Simulation summary

Mg2VCl6 (C2/m)
functional: r2SCAN+U+rVV10
shear modulus of elasticity: 14 GPa
E: 36 GPa

HgAg<sub>2</sub>SiSe<sub>4</sub> (I-42m, tetragonal)
functional: r2SCAN
E<sub>f</sub>: -0.32 eV per atom

ScSeS (P-1, triclinic), (011) face
functional: r2SCAN+rVV10
surface energy per unit area: 0.39 J/m²

Fe2Rh5Ge (Pbam)
functional: r2SCAN
E<sub>f</sub>: -0.30 eV per atom

Ra<sub>2</sub>GeS<sub>4</sub> (Pnma, orthorhombic)
functional: HSE06
calculated smallest valence-to-conduction band separation at the same k-point: 3.53 eV

triclinic nickel(II) metavanadate
functional: r2SCAN+U
E<sub>f</sub>: -2.11 eV per atom

Bi<sub>2</sub>O<sub>5</sub>S (P1, triclinic)
functional: diffusion Monte Carlo on cohesion (with LDA's fixed nodes)
atomisation energy per atom calculated with diffusion QMC: 3.93 eV per atom

Ca2CoRu3Ge4 (P-4m2)
functional: r2SCAN+DMFT at 600 K with a fixed double counting
magnetic-ion contribution to the states at the poorer edge of the DMFT gap (0 if there is no gap or a wide band sets it): 0.00 %